Q: What does r2SCAN solubility by mass action in a pair-diffusion simulation give for 35 nm of Si with 4×10²⁰ cm⁻³ As on 1×10¹⁷ cm⁻³ B, after 0.3 s at 1100 °C?
A: The activated dopant concentration at the surface is 11.9 10¹⁹ cm⁻³.

Q: What does a learned potential, on a structure that the potential relaxed and DFT didn't give for tetragonal Re₂ZnSi₃ (P4/nmm, #129)?
A: The volume after relaxation with a machine-learning interatomic potential instead of DFT is 13.32 Å3/atom, the ΔEf with both energy and relaxation from an ML potential instead of DFT is -0.227 eV per atom and the energy relative to competing phases from a machine-learning potential, on a geometry optimized with the potential but not with DFT is 87 meV atom⁻¹.

Task: estimate the r2SCAN meta-GGA result for monoclinic Sr₃Pd₂As₂(0 0 1) (C2/m, #12).
Answer: work function 2.5 eV

Q: What does r2SCAN meta-GGA give for hexagonal YAcF₆ (P6̄, #174)?
A: The magnetic moment is 0.0 Bohr magnetons per atom.

Q: What does r2SCAN+rVV10 give for Tl3AlSe4 (I-42m)?
A: The magnetic moment is 0.0 Bohr magnetons per atom.

Task: estimate the r2SCAN+rVV10 result for tetragonal ZrVSb (P4/nmm, #129).
Answer: atomic volume 19 Å3/atom

Q: What does our DFT code (PBE) give for a Σ11(113) Al boundary containing two Ni solutes?
A: The grain boundary formation energy is 0.058 J m-2, the work of separation per unit area is 1.74 J m-2 and the dilation perpendicular to the boundary plane is 0.609 Å.

Q: What does VASP (PBE) give for the (001) surface of Sn-containing Ge at −2% strain and a relative Cl chemical potential of −0.02 eV?
A: The surface energy per unit area is 0.186 J m-2, the average surface stress is -0.0194 N/m, the distance to the nearest phase boundary is 0.60 eV and the seg. energy is -0.261 eV.

Task: estimate the DFT (PBE) result for Heusler Ni₂ZrAl(3 3 1) (nonmagnetic calculation).
Answer: γ_surf 1.9 J m-2

Q: What does r2SCAN meta-GGA give for cubic Dy₆Ni₁₆Ga₇ (Fm3̄m, #225)?
A: The theoretical density is 9.44 g/cc, the energy relative to the most stable decomposition products is 16 meV atom⁻¹ and the total DOS at the Fermi energy is 0.76 per eV per atom.

Task: estimate the optB86b-vdW result for monoclinic Ga₂Al₂SeS₅ (Cm, #8).
Answer: atomic volume 19 Å3/atom

Task: estimate the r2SCAN meta-GGA result for hexagonal Li₂Ac₃Rh₇(101̄2) (P6₃/mmc, #194).
Answer: γ_surf 1.3 J m-2